Calculated properties

Compound & Symmetry & Case & Functional & Remark & Result \\
\hline
dissociation of adsorbed AlH(CH$_{3}$)$_{2}$ into adsorbed AlH(CH$_{3}$) and CH$_{3}$ on Al-terminated Al$_{3}$Ti(110) with 8.6 preadsorbed Br atoms per nm² & - & slab area 1.4 × 10⁻¹⁴ cm² per cell & rev-vdW-DF2 & this method missed its lab check on clean surfaces' barriers; the layer has a lower arrangement that the search missed; the barrier may be far too high, as the path may not begin at the reactant's lowest pose; the surface itself rearranges; counts from the reactant's rearranged layer; may include a further rebuilding of the surface; only an estimate, as no saddle converged & TS energy vs. gas-phase reactant 0.50 eV \\
otherwise clean InP(111)A-2×2 & - & reaction AsH2C(CH3)3(g) + Cl* → AsHC(CH3)3* + HCl(g) (exchange with a surface group; the molecule's H atom bonds to the surface group's Cl atom, and the rest of the molecule stays on the surface) at a surface In atom, a neighbouring P bears H, 1.80 nm² cell & transition-state theory on ωB97M-V//r²SCAN+rVV10 & not checked against measurements; the products lie above the transition state & log₁₀ of the first-order rate constant for reaction from the adsorbed state, in s⁻¹, at 400 °C 1.3; log₁₀ of the first-order rate constant for reaction from the adsorbed state, in s⁻¹, at 550 °C 3.4; log₁₀ of the first-order rate constant for reaction from the adsorbed state, in s⁻¹, at 700 °C 4.9 \\
wz-AlN with a cation-site Fe concentration of 8.33% & - & σ = 0, monodomain, single SQS configuration, Al$_{44}$Fe$_{4}$N$_{48}$ & r²SCAN+rVV10 & - & frozen-ion piezoelectric constant e33 -0.52 C m⁻²; e33 (internal-strain contribution) 1.97 C m⁻²; clamped-ion elastic constant C33 462 GPa \\
hydroxylated monoclinic ZrO2(-111), with 4.5 bridging OH per nm² & - & surface O atom (bonded to 3 Zr, and to Zr of the adsorbate; 0.8 Å below the adsorbate-free surface's top heavy atom) beside intact adsorbed ZrCp(NMe2)3, coverage 0.75 per nm² & r²SCAN on r²SCAN+rVV10 geometries & partly dissociated, with a bond stretched by over 18%; a bond of the surface opens & Q$_{Bader}$ of O (ground state) -1.36 e; Bader charge on O in the core-hole state, including the charge of the hole -0.84 e \\
cluster of 3 Zn atoms on the bare GaN(10$\bar{1}$0) surface & - & most stable isomer lying flat on the surface & r²SCAN+rVV10 & the flat form isn't level & d$_{min}$(Zn-Zn) in the cluster 2.46 angstrom; min. distance to a surface nitrogen atom 1.96 angstrom; Q$_{Bader}$ of the cluster 0.80 e; net spin magnetization of the cluster by Hirshfeld partitioning 0.0 Bohr magnetons; cluster adhesion energy referenced to the unrelaxed gas-phase cluster in its supported shape (positive means bound) 3.64 eV \\
InGaZnO4 & P2/m & Sn on Ga's site next to a vacancy of In, with its cations ordered, on the In site with 6 O neighbours at a mean 2.19 Å, net spin 2 μB at charge +2 and 1 μB at charge +1 & DD-r²SCAN & the same atoms are lower as another defect; such values missed their lab check & full width at half maximum of the emission band at 0 K for electron capture at charge +2 0.51 eV \\
α-quartz SiO2(0001) with 9.7 geminal silanols per nm² & - & etch step (*O)2SiF2 + HCl(g) + NH3(g) → (*O)SiClF2 + *OH + NH3(g) (HCl breaking the Si-O back bond, with NH3 as the proton's relay), 1.44 nm² cell & r²SCAN+rVV10 & - & zero-point energy correction to the reaction energy from separated reactants to separated products 0.13 eV \\
V_O+F near the a-Al$_{2}$O$_{3}$/SnO(001) interface & - & 2.7 Å from interface 1 on the SnO side & HSE06+D3(BJ) & one site in one model; includes a wider rearrangement of the stack; a lower state of another sort isn't counted; not checked against measurements & F BE w.r.t. isolated atom (Fermi level at SnO VB maximum, positive = bound) 3.44 eV; energy gain on capture of a neutral F atom from vacuum (Fermi level at the centre of the SnO gap, positive if exothermic) 3.56 eV; E$_{b}$ vs. free F atom (E$_{F}$ = E$_{c}$ of SnO, > 0 if bound) 3.68 eV \\
Re & P6$_{3}$/mmc, no. 194 & Sc on a lattice site (Sc$_{\mathrm{Re}}$) & optB86b-vdW on r²SCAN geometries & not checked against measurements & heat of solution of Sc from bulk scandium 1.05 eV \\
Si(111) with a full OH monolayer on the surface Si atoms, after 0.9 nm⁻² of the OH have been replaced by F & - & removal of one surface atom as SiF(g), periodic surface cell, 1.15 nm² in area & rev-vdW-DF2//r²SCAN+rVV10 & not checked against measurements; an upper bound & ΔE$_{removal}$ at the most favorable site found, with any ligands drawn from the surface 5.56 eV \\
InN (P63mc) with Ge on 1.39% of the In sites (4.5×10²⁰ cm⁻³) & - & periodic array of neutral dopants, at the undoped r2SCAN lattice, no spin-orbit coupling & TASK on r²SCAN geometries & not checked against measurements & E$_{F}$ relative to the CB edge (undoped host, rigid bands, equal number of added electrons) 1.173 eV; rigid-band density of states at the Fermi level of the undoped host at the same electron concentration 9.7e+20 per eV per cm³ \\
SiO2 on Si0.75Ge0.25(110) strained to Si & - & Si atom (bonded to 3 Si at 2.33 to 2.35 Å; 0.0 Å from the defect's centre; 0.5 Å into the Si0.75Ge0.25 from the interface) at a Si dangling bond (backed by three Si, a centre of the Pb family) (charge -1; 0.5 Å into the Si0.75Ge0.25 from the interface) in a stack & HSE06 ΔSCF & atoms' shifts narrowly missed their lab check; one small model of the interface; the frozen core made Si's shifts 12% too large in test molecules & Si 2p core-level shift relative to the mean binding energy inside defect-free Si$_{0.75}$Ge$_{0.25}$ -1.72 eV \\
Zn$_{4}$SeS$_{3}$ & P$\bar{4}$3m, no. 215 & Hf dopant on a Zn site (Hf$_{\mathrm{Zn}}$), alloy with ordered site occupancies & DD-RSH-CAM & spin-orbit coupling matters here, and is left out; less sure for a partly filled d or f shell & transition level ε(+2/+1) measured from the VBM 2.38 eV; transition level ε(+2/+1) measured down from the CBM 1.32 eV; transition level ε(+1/0) measured from the VBM 3.13 eV; transition level ε(+1/0) measured down from the CBM 0.58 eV; transition level ε(0/−1) measured from the VBM 3.50 eV; transition level ε(0/−1) measured down from the CBM 0.21 eV \\
baddeleyite-type HfO$_{2}$ & - & vacancy-H pair (V$_{\mathrm{O}}$–H$_{\mathrm{i}}$), O site surrounded by 4 Hf atoms averaging 2.20 Å away, m$_{tot}$(q = 0) = 1 μB, m$_{tot}$(q = -1) = 0 μB, q = 0 not in its ground-state configuration & r²SCAN & one charge is never the lowest (negative U); such energies were too low in their lab check & vertical photoionization energy for electron emission from charge state -1 2.07 eV \\
a-In–Ga–Zn–O with cation ratio In:Ga:Zn = 2:1:3 & - & Zn atom (neighbours O at 1.93, 1.95, 2.08, 2.20 and 2.39 Å; nearest metal Zn at 2.95 Å; 2.58 Å from the defect) at interstitial H (charge +1; as a hydroxyl; nearest metals Zn at 2.6 Å, Ga at 2.8 Å, In at 2.8 Å, In at 2.8 Å and Ga at 2.9 Å) & HSE06 ΔSCF on r²SCAN geometries & not checked against measurements; a learned potential made the glass; includes a lasting rearrangement of the glass; without the cell's charged background, about 0.2 eV higher per unit of positive charge & Zn 2p core-level shift (CLS) from the mean Zn binding energy in the pristine film 0.00 eV \\
H$_{3}$O⁺-assisted hydrolysis of Sc(OH)F(H$_{2}$O)–NHSc(OH)$_{2}$(H$_{2}$O) (a cluster mimicking ScN) at the Sc–N bond in water & - & explicit solvation by 3 extra waters, 1 molar etchant, hydrolytic mechanism & ωB97M-V/SMD//B3LYP-D4 & this method missed its lab check; the change with temperature is unreliable; the metal has fewer neighbors than in many solids, so may react far more easily than its film; the metal may hold too few waters; ωB97M-V's barriers on metals are below measured ones; forms with a further bridge, which can be much lower, were left out & effective activation Gibbs energy at 80 °C (maximum rise above the lowest preceding minimum, reactants included) 58.9 kJ/mol; log10 of the per-bond transition state theory rate in s⁻¹ at 80 °C in 1 M etchant 4.1; effective activation Gibbs energy at 160 °C (maximum rise above the lowest preceding minimum, reactants included) 61.0 kJ/mol; log10 of the per-bond transition state theory rate in s⁻¹ at 160 °C in 1 M etchant 5.6 \\
NbSi$_{2}$ & P6$_{2}$22, no. 180 & Fe diffusion via vacancies, substitutional on the Nb site, paired with V_Nb & RPBE on r²SCAN geometries & not checked against measurements & vacancy–solute binding energy, positive for attraction 0.28 eV \\
Ru(EtCp)2 adsorbed on fluorinated anatase TiO2(101), with 5.2 terminal F and 5.2 bridging F per nm² & - & undissociated, 0.86 molecules/nm² & r²SCAN+rVV10 & the gap nearly closes, so it's sensitive to the cell and method & Bader charge on the adsorbate (net, positive for electron loss) 0.68 e; adsorption-induced change in vacuum level, ΔE$_{vac}$ -2.36 eV; unsigned net spin moment of the adsorbate by Hirshfeld population analysis 0.65 Bohr magnetons \\
monoclinic Ga$_{2}$O$_{3}$ & - & Ir dopant on a Ga site (Ir$_{\mathrm{Ga}}$), octahedral Ga site, neutral charge state, defect concentration 1 × 10²⁰ cm⁻³, directionally averaged & PBEsol (partly with r²SCAN force constants) + T-matrix and Boltzmann transport & the same calculation in r2SCAN missed its lab check & κ$_{lat}$ at room temperature with the defects modeled as pure mass disorder 14.2 W/(m·K); lattice thermal conductivity at room temperature with defect scattering from force-constant changes only 16.2 W/(m·K) \\
amorphous Si3N4 with 4.3 NH2 and 4.3 NH per nm² & - & reaction N-H* + SiH3(NiPr2) → N-SiH3* + HNiPr2 (first ligand exchange), 1.16 nm² cell & r²SCAN+rVV10 & one patch of a glass that a learned potential made & ZPE(TS) − ZPE(adsorbed reactants) -0.12 eV; zero-point energy correction to the transition-state energy relative to the separated reactants -0.10 eV; change in zero-point energy upon adsorption, before any reaction 0.02 eV \\
vitreous Y$_{2}$Si$_{2}$O$_{7}$ & - & one N2 molecule, at one cell's bottleneck, in a ring of 2 Y, 3 Si and 5 O atoms, centred 1.1 Å from the nearest atom of the undisturbed glass, closest contact N to O 2.23 Å & transition-state theory on r²SCAN+rVV10 & not checked against measurements; a learned potential made the glass; bonds of the glass change; a lower path may be missing; uncertain by an order of magnitude or more; a real film may be far more permeable & base-10 logarithm of the gas permeability of that cell in mol/(m·s·Pa) at 25 °C in the dilute limit -75.2; base-10 logarithm of the gas permeability of that cell in mol/(m·s·Pa) at 200 °C in the dilute limit -53.3; base-10 logarithm of the gas permeability of that cell in mol/(m·s·Pa) at 400 °C in the dilute limit -42.2; base-10 logarithm of the gas permeability of that cell in mol/(m·s·Pa) at 900 °C in the dilute limit -30.8 \\
I* on Ru(0001) precovered with 1.3 PhEt/nm² & - & 1.59 nm² cell, PhEt: ethylbenzene & RPBE//rev-vdW-DF2 & the same calculation in rev-vdW-DF2 missed its lab check on clean surfaces; the clean surface's cell may differ in width & change in E$_{ads}$ with respect to the pristine surface (positive = less strongly bound) 0.18 eV \\
amorphous In-Ga oxide (In:Ga = 1:5) & - & Ga atom (bonded to 5 O; 3.20 Å from the defect) at interstitial H (charge -1; as H on metal; nearest metals Ga at 1.6 Å, Ga at 1.7 Å, Ga at 2.7 Å, Ga at 3.1 Å and Ga at 3.1 Å) & r²SCAN & not checked against measurements; a learned potential made the glass; usually not the lowest form at this charge; without the cell's charged background, about 0.2 eV higher per unit of positive charge; with the core hole its sign may differ & ΔE$_{B}$(Ga 1s, initial state) with respect to the pristine-film Ga average -0.32 eV; initial-state ΔBE(Ga 1s) vs. the same atom without the defect 0.00 eV \\
a-In–Ga–Zn–O with cation ratio In:Ga:Zn = 1:4:1 & - & Ga atom (with a share of the trapped electrons; neighbours O at 1.86, 1.92 and 1.99 Å; nearest metal Ga at 2.47 Å; 1.73 Å from the defect) at an O vacancy (charge 0; the missing O was bonded to 3 Ga; nearest metals Ga at 1.5 Å, Ga at 1.7 Å, Ga at 2.5 Å, Ga at 3.3 Å and Ga at 3.5 Å) & HSE06 ΔSCF on r²SCAN geometries & not checked against measurements; a learned potential made the glass & Ga 2p core-level shift (CLS) from the mean Ga binding energy in the pristine film -0.44 eV \\
one Sc atom on free-standing pristine monolayer 1T-HfSe2 & - & where it lands & r²SCAN+rVV10 & the spin state depends on the k-mesh & Hirshfeld magnetic moment of Sc 0.45 Bohr magnetons; N↑ − N↓ 3 Bohr magnetons \\
reaction Ir(EtCp)(chd)* → Ir(cyclo[CH2CHCHCHCHCH])(EtCp)* + H* on Ir(111) precovered with 3.7 NH per nm² & - & 1.61 nm² cell, chd: 1,3-cyclohexadiene & harmonic transition-state theory on rev-vdW-DF2 & this method missed its lab check on clean surfaces' barriers; the layer has a lower arrangement that the search missed; the search may have missed a lower arrangement of the layer; may be too fast, as any rise to the separated fragments isn't counted & log10 of the forward rate constant in s⁻¹ at 200 °C 3.9; log10 of the forward rate constant in s⁻¹ at 300 °C 5.5; log10 of the forward rate constant in s⁻¹ at 400 °C 6.6 \\
the gas-phase protolysis Al(C2H5)Cl2 + HCl → AlCl3 + C2H6 & - & - & ωB97M-V//ωB97X-D3(BJ) & - & enthalpy change from reactants to products at 298 K -144.3 kJ/mol; reaction Gibbs free energy (T = 100 °C, p = 1 bar) -140.0 kJ/mol; reaction Gibbs free energy (T = 200 °C, p = 1 bar) -139.1 kJ/mol; reaction Gibbs free energy (T = 300 °C, p = 1 bar) -138.1 kJ/mol; reaction Gibbs free energy (T = 400 °C, p = 1 bar) -137.0 kJ/mol \\
bare Ti(0001) & - & ordered monolayer of the thiol C10H5F17S (R-SH → RS* + ½ H2, R = 1H,1H,2H,2H-perfluorodecyl), 3.37 molecules per nm², 1 per cell & optB88-vdW on rev-vdW-DF2 geometries & this kind of calculation missed its lab check; r2SCAN+rVV10's magnetism here may be an artefact; such changes were mostly too negative; noisy by about 0.05 eV; without spin, though the layer may be magnetic & work function shift relative to the uncoated surface -1.44 eV \\
a-In–Ga–Zn–O with cation ratio In:Ga:Zn = 2:3:1 & - & Ga atom (neighbours O at 1.83, 1.84 and 1.88 Å; H at 1.62 Å; nearest metal Ga at 3.02 Å; 1.62 Å from the defect) at an O vacancy holding one H (charge +1; as H on metal; the missing O was bonded to 1 In and 2 Ga; nearest metals Ga at 1.8 Å, In at 1.9 Å, Ga at 2.8 Å, Ga at 3.3 Å and Ga at 3.4 Å) & LAK on r²SCAN geometries & such values missed their lab check; a learned potential made the glass & C_Q (e²qQ/h) of ⁷¹Ga 10.8 MHz; quadrupolar asymmetry parameter η$_{Q}$ 0.20 \\
gaseous AsH(NHMe)2 & - & name: bis(methylamino)arsine & binary-encounter-Bethe (BEB) theory on G0W0 levels//ωB97X-D3(BJ) & this method missed its lab check & total electron ionization (EI) cross-section maximum 15.9 Å² \\
amorphous SiO$_{2}$ with an amorphous Hf$_{0.5}$Zr$_{0.5}$O$_{2}$ overlayer & - & interstitial H (charge +1; 2.0 Å into the amorphous SiO2 from the interface; nearest its centre are H at 0.0 Å, O at 1.0 Å and Si at 2.3 Å) in a stack & PBEsol on HSE06 geometries & atoms' shifts narrowly missed their lab check; one small model of the interface & O 1s ΔBE due to the defect (initial state, single atom, r = 1.0 Å from the defect centre) 2.55 eV; Si 2p ΔBE due to the defect (initial state, single atom, r = 2.3 Å from the defect centre) 1.04 eV; initial-state O 1s core-electron binding energy shift (ΔCEBE) induced by the defect on one atom lying 2.7 Å from its centre, the lower in value of 2 classes at that radius 0.47 eV; initial-state O 1s BE shift due to the defect for the atom with the higher of 2 distinct values 2.7 Å from its center 0.65 eV; O 1s ΔBE due to the defect (initial state, single atom, r = 2.8 Å from the defect centre) 0.47 eV; Hf 4f ΔBE due to the defect (initial state, single atom, r = 3.0 Å from the defect centre) 0.62 eV \\
bilayer of SnSSe (S-Sn-Se from the bottom) on SnSSe (Se-Sn-S from the bottom) in AcB CaB stacking & - & bottom-up stacking notation, uppercase anions & r²SCAN+rVV10 & not checked against measurements & perpendicular distance between facing atomic planes of neighbouring layers 3.001 angstrom; electrostatic potential difference (vacuum above minus vacuum below) -18.6 mV; interlayer shear mode (SM) frequency for rigid layers 17.9 cm⁻¹; ω$_{LBM}$ (rigid layers) 28.8 cm⁻¹; difference in mean electrostatic potential at the atomic sites (upper layer minus lower) -20.4 mV; electron transfer from the bottom layer to the top layer 0.69 ×10¹² cm⁻² \\